Relaxed structures from a DFT study of the aqueous cleavage of the Si-N bond of SiF3-N(CH3)SiH3 (a cluster model of SiCN) by OH⁻; 3 further explicit waters

They can include metastable forms and fragments. Learned potentials proposed many of the starting structures.

The reactants' complex (1 C, 3 F, 13 H, 1 N, 4 O and 2 Si atoms, charge -1, singlet), relaxed in B3LYP-D4 in a continuum of water:
24
pbc="F F F"
C -0.394 -1.278 1.448
N -1.251 -0.315 0.702
Si -1.899 -0.908 -0.814
Si -1.471 1.207 1.351
F -1.931 1.113 2.884
F -2.614 2.039 0.624
F -0.186 2.144 1.455
O 1.899 0.749 -1.06
O -0.4 1.913 -1.472
O 2.781 0.633 1.401
O 2.117 -1.799 -1.586
H -0.966 -2.183 1.707
H -0.021 -0.837 2.384
H 0.48 -1.569 0.844
H -2.887 0.054 -1.34
H -0.824 -1.154 -1.803
H -2.559 -2.209 -0.531
H 2.568 1.212 -1.586
H -0.673 1.672 -2.368
H 0.5 1.457 -1.34
H 2.052 0.262 1.918
H 2.425 0.685 0.45
H 2.017 -0.802 -1.399
H 1.237 -2.084 -1.869

The products' complex (1 C, 3 F, 13 H, 1 N, 4 O and 2 Si atoms, charge -1, singlet), relaxed in B3LYP-D4 in a continuum of water:
24
pbc="F F F"
C 1.644 1.632 2.154
N 0.986 1.823 0.852
Si -0.673 2.348 0.793
Si 0.494 -2.005 0.043
F 0.771 -2.761 -1.452
F 1.549 -3.063 0.741
F 0.209 -1.333 1.595
O -1.13 -2.436 -0.085
O 1.076 -0.572 -0.561
O -0.27 0.193 -2.901
O -2.4 -1.61 -2.387
H 0.987 1.05 2.817
H 1.882 2.585 2.659
H 2.578 1.062 2.029
H -1.033 2.525 -0.633
H -0.921 3.627 1.518
H -1.517 1.303 1.42
H -2.433 -2.355 -3.007
H -1.659 -2.161 0.678
H 1.024 0.231 0.03
H 0.268 -0.042 -2.113
H -1.048 -0.401 -2.824
H -1.976 -1.975 -1.574
H 1.595 2.333 0.208

An intermediate (1 C, 3 F, 13 H, 1 N, 4 O and 2 Si atoms, charge -1, singlet), relaxed in B3LYP-D4 in a continuum of water:
24
pbc="F F F"
C 0.503 -0.525 -1.956
N 0.956 -0.678 -0.561
Si 2.435 0.1 -0.08
Si 0.069 -1.603 0.608
F 0.321 -3.227 0.732
F 1.323 -1.341 1.754
F -1.236 -1.927 -0.473
O -1.005 -0.945 1.731
O -0.488 1.699 2.254
O -1.272 2.313 -0.317
O -3.046 0.206 -0.867
H 0.366 -1.5 -2.45
H -0.45 0.022 -2.024
H 1.247 0.037 -2.538
H 2.285 1.074 1.033
H 2.894 0.88 -1.263
H 3.545 -0.826 0.267
H -0.637 0.727 2.16
H 0.474 1.793 2.336
H -0.946 2.14 0.6
H -0.506 2.142 -0.886
H -2.436 0.955 -0.677
H -1.928 -0.937 1.436
H -2.471 -0.58 -0.82

An intermediate (1 C, 3 F, 13 H, 1 N, 4 O and 2 Si atoms, charge -1, singlet), relaxed in B3LYP-D4 in a continuum of water:
24
pbc="F F F"
C 1.362 -0.077 -0.729
N -0.11 0.085 -0.928
Si -0.666 -0.547 -2.526
Si -0.772 1.936 -0.488
F 0.359 2.463 -1.551
F -1.403 3.492 -0.383
F -2.194 1.396 -1.12
O 2.42 -1.314 2.527
O 0.031 -0.202 2.457
O -0.447 1.8 1.082
O -1.336 -1.802 0.955
H 1.907 0.361 -1.576
H 1.621 -1.143 -0.649
H 1.671 0.433 0.191
H -0.614 0.545 -3.518
H 0.269 -1.627 -2.916
H -2.031 -1.084 -2.37
H 1.509 -0.879 2.503
H -0.861 -1.216 1.638
H -0.317 -0.031 3.343
H -0.22 0.918 1.651
H 2.676 -1.393 1.597
H -2.276 -1.586 1.042
H -0.578 -0.528 -0.231

An intermediate (1 C, 3 F, 13 H, 1 N, 4 O and 2 Si atoms, charge -1, singlet), relaxed in B3LYP-D4 in a continuum of water:
24
pbc="F F F"
C -1.365 2.17 0.347
N -0.459 0.999 0.219
Si 1.175 1.368 -0.427
Si -1.196 -0.631 -0.785
F -1.649 0.447 -1.942
F -2.039 -1.858 -1.594
F -2.243 -0.745 0.481
O 0.256 -1.278 -0.763
O 0.186 -0.133 2.905
O 1.555 -1.874 -2.967
O 1.321 -2.137 1.446
H -0.977 2.891 1.082
H -1.468 2.675 -0.622
H -2.358 1.832 0.672
H 1.435 2.794 -0.092
H 2.199 0.542 0.238
H 1.198 1.235 -1.896
H 0.96 -3.02 1.612
H -0.622 -0.468 3.321
H 0.591 -0.922 2.462
H 1.043 -1.643 -2.132
H 1.863 -1.023 -3.308
H 0.907 -1.839 0.571
H -0.313 0.619 1.172
